cyclic CH₂CH₂CH₂CH₂CHCH adsorbed on the Ru(101̄5) surface by r2SCAN+rVV10//rev-vdW-DF2 (remark: the same calculation in rev-vdW-DF2 missed its lab check on binding energies) => harmonic free energy of adsorption at 10 Pa (200 °C) -0.97 eV, harmonic free energy of adsorption at 10 Pa (300 °C) -0.71 eV, harmonic free energy of adsorption at 10 Pa (400 °C) -0.45 eV
EtCpH adsorbed on Ni/Si-terminated NiSi(111), EtCpH: 1-ethylcyclopentadiene by r2SCAN+rVV10//rev-vdW-DF2 (remark: the same calculation in rev-vdW-DF2 missed its lab check on binding energies) => harmonic free energy of adsorption at 10 Pa (200 °C) -0.83 eV, harmonic free energy of adsorption at 10 Pa (300 °C) -0.52 eV, harmonic free energy of adsorption at 10 Pa (400 °C) -0.21 eV
CH3Cl adsorbed on N-terminated ε-TaN(10-11) by rev-vdW-DF2 (remark: this method missed its lab check on binding energies) => harmonic free energy of adsorption at 10 Pa (200 °C) 0.00 eV, harmonic free energy of adsorption at 10 Pa (300 °C) 0.22 eV, harmonic free energy of adsorption at 10 Pa (400 °C) 0.44 eV
NH₃* on Al/Sc-terminated Al₃Sc(111) by RPBE//rev-vdW-DF2 (remark: the same calculation in rev-vdW-DF2 missed its lab check on binding energies) => harmonic free energy of adsorption at 10 Pa (200 °C) 0.44 eV, harmonic free energy of adsorption at 10 Pa (300 °C) 0.65 eV, harmonic free energy of adsorption at 10 Pa (400 °C) 0.86 eV